Calculated properties

[r²SCAN+rVV10//rev-vdW-DF2] reaction Ru(CH2CHCHCH2)(PhEt)* → Ru(CH2CHCHCH)(PhEt)* + H* on Ru(10-15) precovered with 1.2 PhEt per nm², 1.69 nm² cell, PhEt: ethylbenzene (remark: the same calculation in rev-vdW-DF2 missed its lab check on clean surfaces' barriers): saddle-point energy with respect to the gaseous reactant = -5.06 eV
[optB88-vdW//rev-vdW-DF2] acetylacetonate complex Ir(acac)(CO)2* splitting into Ir(acac)(CO)* and CO* on Ir(111) precovered to 11.2 Al per nm², 1.61 nm² cell, acac: acetylacetonate (remark: the same calculation in rev-vdW-DF2 missed its lab check on clean surfaces' barriers; the surface itself rearranges; the search may have missed a lower arrangement of the layer; a lower path, on which other bonds change too, may exist; DFT didn't follow the whole path): saddle-point energy with respect to the gaseous reactant = -3.43 eV
[rev-vdW-DF2] reaction Ni(iPr-dad)2* → Ni(iPr-dad)* + iPr-dad* on Ni/Si-terminated NiSi(111) precovered with 0.6 iPr-dad per nm², 1.54 nm² cell, iPr-dad: 1,4-diisopropyl-1,4-diazabutadiene (remark: this method missed its lab check on clean surfaces' barriers; the layer rearranges into a higher form than its reference, and a lower one may exist; any barrier to entering the layer is left out; DFT didn't follow the whole path): saddle-point energy with respect to the gaseous reactant = -0.61 eV
[RPBE//rev-vdW-DF2] SiH3N(CH3)2(ads) → SiH2N(CH3)2(ads) + H(ads) on TiSi2(111) (C54 phase, Si termination, Br precoverage 8.8 nm⁻²), surface cell area 1.36 nm² (remark: the layer has a lower arrangement that the search missed; the surface itself rearranges; the search may have missed a lower arrangement of the layer; may include a further rebuilding of the surface; the layer is metastable): saddle-point energy with respect to the gaseous reactant = 2.00 eV
[r²SCAN+rVV10//rev-vdW-DF2] reaction AlH3(N(CH3)3)* → AlH2(N(CH3)3)* + H* on Al-terminated Al3Ta(110) precovered with 3.6 N(CH3)2 per nm², surface cell area 1.4 nm² (remark: the same calculation in rev-vdW-DF2 missed its lab check on clean surfaces' barriers; the layer rearranges into a higher form than its reference, and a lower one may exist; any barrier to entering the layer is left out; only an estimate, as no saddle converged; the top lies below the separated reactants or products): saddle-point energy with respect to the gaseous reactant = -0.82 eV
[RPBE//rev-vdW-DF2] loss of one H atom from adsorbed RhH(PF3)4 to the Rh(111) surface, leaving Rh(PF3)4* and H*, at a PF3 precoverage of 1.9 per nm², surface cell area 1.57 nm²: saddle-point energy with respect to the gaseous reactant = 1.21 eV
[r²SCAN+rVV10//rev-vdW-DF2] the reaction CH3CH(CH3)OH* → CH3CH(CH3)O* + H* on Mo(110) precovered with 4.5 N(CH3)2 per nm², 1.12 nm² cell (remark: the same calculation in rev-vdW-DF2 missed its lab check on clean surfaces' barriers; the layer rearranges into a higher form than its reference, and a lower one may exist; any barrier to entering the layer is left out): saddle-point energy with respect to the gaseous reactant = -0.06 eV
[RPBE//rev-vdW-DF2] the reaction MoH2Cp2* → MoH2(Cp)* + (Cp)* on Si-terminated tetragonal MoSi2(112) precovered with 3.0 (Cp) per nm², 1.65 nm² cell (remark: the saddle has no imaginary mode on a rigid slab; the search may have missed a lower arrangement of the layer; a lower path may have been missed; DFT didn't follow the whole path): saddle-point energy with respect to the gaseous reactant = 3.08 eV
[rev-vdW-DF2] reaction Si3H8* → SiH3SiHSiH3* + H* on Ni-terminated δ-Ni2Si(100) (axes b < a < c) precovered with 2.9 PF3 per nm², surface cell area 1.05 nm² (remark: this method missed its lab check on clean surfaces' barriers; the layer rearranges into a higher form than its reference, and a lower one may exist): saddle-point energy with respect to the gaseous reactant = -2.95 eV, ΔΔE_TS (covered − clean, each vs. gas phase) = 0.05 eV
[RPBE//rev-vdW-DF2] the reaction Co(CO)4* → Co(CO)3* + CO* on Al/Co-terminated CoAl(110) precovered with 3.3 C2H5 per nm², 0.91 nm² cell (remark: the barrier may be too high, as the path starts above the reactants' lowest state): saddle-point energy with respect to the gaseous reactant = -1.20 eV
[RPBE//rev-vdW-DF2] surface reaction Si2H6_ad → SiH3SiH2_ad + H_ad on Si-terminated TaSi2(10-12) in the presence of 6.5 coadsorbed I per nm², surface cell area 1.53 nm² (remark: the surface itself rearranges; the layer rearranges into a higher form than its reference, and a lower one may exist; the search may have missed a lower arrangement of the layer; any barrier to entering the layer is left out): saddle-point energy with respect to the gaseous reactant = 2.14 eV
[optB88-vdW//rev-vdW-DF2] reaction SiH3CH3* → CH3* + SiH3* on Si-terminated CoSi2(111) precovered with 3.4 acac per nm², 1.49 nm² cell, acac: acetylacetonate (remark: the same calculation in rev-vdW-DF2 missed its lab check on clean surfaces' barriers; the layer has a lower arrangement that the search missed; the surface itself rearranges; the layer rearranges into a higher form than its reference, and a lower one may exist; the barrier may be too low, as DFT didn't follow the whole path): saddle-point energy with respect to the gaseous reactant = 1.95 eV
[r²SCAN+rVV10//rev-vdW-DF2] the reaction Al(C2H5)3* → Al(C2H5)2* + C2H5* on Al/Sc-terminated Al3Sc(111) precovered with 2.5 acac per nm², 2.03 nm² cell, acac: acetylacetonate (remark: the same calculation in rev-vdW-DF2 missed its lab check on clean surfaces' barriers; the layer rearranges into a higher form than its reference, and a lower one may exist; any barrier to entering the layer is left out): saddle-point energy with respect to the gaseous reactant = -0.63 eV
[r²SCAN+rVV10//rev-vdW-DF2] reaction Cu(P(CH3)3)(Cp)* → Cu(Cp)* + P(CH3)3* on Al-terminated θ-CuAl2(001) precovered with 21.9 Cu per nm², surface cell area 1.83 nm² (remark: the same calculation in rev-vdW-DF2 missed its lab check on clean surfaces' barriers; the layer has a lower arrangement that the search missed; the layer is metastable): saddle-point energy with respect to the gaseous reactant = -2.97 eV, ΔΔE_TS (covered − clean, each vs. gas phase) = -1.59 eV
[RPBE//rev-vdW-DF2] surface reaction SiH2I2_ad → SiHI2_ad + H_ad on Si-terminated Mo3Si(110) in the presence of 17.0 coadsorbed O per nm², surface cell area 1.35 nm² (remark: the layer has a lower arrangement that the search missed; the barrier may be too high, as the path starts above the reactants' lowest state; the saddle has no imaginary mode on a rigid slab; the surface itself rearranges; counts from the reactant's rearranged layer; the top may be too high, as its layer is in a higher form than the reactant's; the search may have missed a lower arrangement of the layer; may include a further rebuilding of the surface; any barrier to entering the layer is left out; the saddle is mainly another motion than the bond's breaking): saddle-point energy with respect to the gaseous reactant = 1.15 eV